η-AuSn4 (Ccce), -0.75% biaxial strain in the (001) plane; GGA-PBEsol; longest distance from Sn to its first shell of neighbours 3.015 Å; strain normal to the (001) plane 0.690 %
Cs2Zn2Cl3Br3 (P-6m2), +2.4% biaxial strain in the (10-10) plane, other dimensions held; GGA-PBE; electron effective mass 0.38 electron masses